First-principles data

gas-phase ion-pair formation e⁻ + Sn(NMe2)2 → Sn(NMe2)⁺ + NMe2⁻ + e⁻ by PBE0-D3(BJ)//ωB97X-D3(BJ) (remark: not checked against measurements) -> Eth (thermochemical, 0 K) 8.36 eV
dissociative ionization of gaseous W(O)H into WO + H⁺ + 2 e⁻ by electron impact by CCSD(T)//ωB97X-D3(BJ) (remark: not checked against measurements; some of this molecule's thresholds have a large triples correction; a ground state's spin is unsure) -> Eth (thermochemical, 0 K) 16.18 eV
the gas-phase dissociative ionization e⁻ + CrO2F → CrO2⁺ + F + 2 e⁻ by B2GP-PLYP-D3(BJ)//ωB97X-D3(BJ) (remark: not checked against measurements; the double hybrid and the other functionals disagree; spin-contaminated) -> Eth (thermochemical, 0 K) 12.02 eV
gas-phase dipolar dissociation e⁻ + Mo(C6H6)(CO)3 → Mo(CO)3⁻ + C6H6⁺ + e⁻ by r2SCAN-D4//ωB97X-D3(BJ) (remark: not checked against measurements) -> Eth (thermochemical, 0 K) 10.16 eV
dissociative ionization of gaseous RhH(OAc)2 into Rh(OAc)2 + H⁺ + 2 e⁻ by electron impact by PBE0-D3(BJ)//ωB97X-D3(BJ) (remark: not checked against measurements) -> Eth (thermochemical, 0 K) 16.10 eV
gas-phase dissociative electron attachment e⁻ + GaH2(SMe) → GaH2 + SMe⁻ by ωB97M-V//ωB97X-D3(BJ) (remark: not checked against measurements) -> Eth (thermochemical, 0 K) 1.72 eV
gas-phase electron–CHBr collision process yielding the CBr⁺ fragment ion, a neutral H atom and 2 free electrons by B2GP-PLYP-D3(BJ)//ωB97X-D3(BJ) (remark: this method's mean absolute error is over its lab check's limit; a ground state's spin is unsure) -> Eth (thermochemical, 0 K) 12.04 eV
gas-phase dissociative electron attachment e⁻ + AlMe(SH) → Al(SH) + CH3⁻ by r2SCAN-D4//ωB97X-D3(BJ) (remark: not checked against measurements) -> Eth (thermochemical, 0 K) 1.98 eV